InB3P2Sb2 in C2, #5 / MACE-MPA-0 (machine-learned potential) (remark: without LO-TO splitting) / highest optical phonon frequency at Γ 435 cm⁻¹
Sr2H4SeS3 in Cm, #8, uniaxial strain ∥ [001]: -2% / r²SCAN+D3(BJ) (remark: without LO-TO splitting) / highest optical phonon frequency at Γ 2685 cm⁻¹